r²SCAN predicts that a silver-on-cadmium substitution in Mg₄CdZnS₆ [P2/m] (1 out of 4) has a net spin moment of the cell of 1 μB and a largest spin moment on one atom of 0.244 μB. GGA-PBEsol gives the (100) V₂In surface [I4/mmm] (7.9-Å-thick slab) a work function of 3.67 eV. GGA-PBEsol predicts that a slab cut parallel to the (110) plane of Nb₄Mo (roughly 10 Å in thickness, a {310} face of the cubic parent, outermost niobium substituted with tungsten) has a density of states within about 0.2 eV of the Fermi level of 1.142 states/eV per atom. r²SCAN gives a tellurium-on-selenium substitution in Pd₃Tl₂Se₂ [R3̄m] (1 out of 8) a substitution energy of 0.30 eV. HSE06+D3(BJ) predicts that ZrW₂MoSe₃S₅ [Pm] has a density of states within about 0.4 eV of the Fermi level of 0.156 states/eV per atom. r²SCAN predicts that a bismuth-on-tin substitution in Mg₂ScSn [P4/mmm] (1 out of 8) has a lattice constant a of 4.368 Å, a lattice constant c of 4.569 Å, a mean distance from the doped site to its 12 nearest neighbours of 3.180 Å and a change in volume per atom of 0.692 %. optB88-vdW predicts that a neutral gallium monovacancy (4-fold site) in La₂Ir₄CuGa₃ [P4̄m2] (30-atom cell, chemical potentials of the pure elements) (remark: doubtful: it includes the strain energy of another functional's geometry) has a defect formation energy of 2.45 eV. GGA-PBEsol predicts that a neutral silver self-interstitial in CaAu₁₀Ag₂ [P1̄] (26-atom cell, chemical potentials of the pure elements) has a defect formation energy of 0.68 eV.